Computed values

Q: What does GGA-PBE give for the (101) surface of CuO (P42/mmc) (7.7 Å film)?
A: The WF is 5.39 eV.
In the lab, CuO (tenorite, C2/c) shows a work function of 5.3 eV.

Q: What does r2SCAN+D3(BJ) give for a sheet of CdI2-type MgI2 (P-3m1) (2 layers)?
A: The energy of cleavage is 0.19 J m⁻².

Q: What does GGA-PBE give for a neutral Cu-on-Ru antisite in RuCuAl4 (P4/mmm) (24-atom cell)?
A: The DOS near E<sub>F</sub> (about ±0.4 eV) is 0.363 states/eV per atom.

Q: What does HSE06@PBE give for the (001) surface of GeSiO4 (P21) (21.4 Å film)?
A: The computed VBM–CBM gap is 4.66 eV.

Q: What does PET-OMat-S (machine-learned potential) give for Al3BP4 (P-43m)?
A: The atomic volume is 18.3 A^3/atom.

Task: estimate the r²SCAN result for monoclinic In<sub>5</sub>P<sub>2</sub>AsSb<sub>2</sub> (#8).
Answer: lattice parameter along the a axis 22.77 angstrom, b lattice parameter 4.386 angstrom, unit-cell parameter c 6.203 angstrom, density 5.318 g/cm^3, average nearest-neighbor distance ⟨d<sub>NN</sub>⟩ 2.629 angstrom and conventional unit cell angle β 105.8 °

Task: estimate the HSE06@PBE result for the (001) face of rock-salt NaCl (14.0 Å thick film).
Answer: electron affinity (EA) 1.34 eV
When NaCl (Fm-3m) is measured, the electron affinity is 0.5 eV (single crystal, from Ag vacuum threshold minus Ag contact barrier, internal photoemission threshold).

Q: What does PBE+D3(BJ) give for trigonal Nb<sub>2</sub>S<sub>3</sub>Te (#156)?
A: The lattice parameter along the a axis is 3.377 angstrom and the unit-cell parameter c is 12.25 angstrom.

Task: estimate the r²SCAN result for vanadium on the Nb site (site 5 of 7) in orthorhombic TaNb<sub>7</sub>N<sub>8</sub> (#25) (14.3% V doping).
Answer: DOS near E<sub>F</sub> (about ±0.4 eV) 0.200 states/eV per atom

Task: estimate the GGA-PBEsol result for the (11-20) face of trigonal InGaNAs (#156) (5.6 Å thick film).
Answer: electron affinity (EA) 4.70 eV

Q: What does GGA-PBEsol give for Mg on the Li site (MgLi) in cubic lithium zinc phosphide (LiZnP) (#216) (substitution level 1/16)?
A: The ΔE<sub>sub</sub> is 1.72 eV.

Q: What does DFT-LDA give for the neutral Si vacancy (VSi) (site 2 of 2) in monoclinic GeSi<sub>3</sub>O<sub>8</sub> (#10) (calculated in a cell of 48 atoms) (remark: doubtful: the moment doesn't fit the electron count, so bands are partly filled on this k-mesh)?
A: The computed max. energy gap near E<sub>F</sub> is 3.202 eV and the computed energy separation between the highest filled and lowest empty states is 0.000 eV.